Calculated properties

When LuK<sub>2</sub>RbBr<sub>6</sub> in #146 is calculated with GGA-PBEsol, the static dielectric constant κ is 5.8.
When SnSc<sub>2</sub>SiO<sub>7</sub> in #8 is calculated with r²SCAN, the static dielectric constant κ is 10.8.
We ran r²SCAN on Ba<sub>2</sub>HFCl<sub>2</sub> in #115 (constrained to the Sr<sub>2</sub>HFCl<sub>2</sub> lattice) and found that its static dielectric constant κ is 6.4.
When AgAlO2 in P63/mmc (-1.5% biaxial strain in the (11-20) plane) is calculated with GAM, the static dielectric constant κ is 10.8.
We ran r²SCAN on NbCsNa<sub>2</sub>O<sub>4</sub> in #121 and found that its static dielectric constant κ is 6.5.
We ran r²SCAN on CdHOBr in #186 ((0001) plane strained biaxially by +1.5%) and found that its static dielectric constant κ is 9.1.
We ran GGA-PBEsol on BeHgC<sub>4</sub>N<sub>4</sub>S<sub>4</sub> in #82 and found that its static dielectric constant κ is 5.1.
We ran GGA-PBEsol on RbAg2YCl6 in R-3 and found that its static dielectric constant κ is 7.4.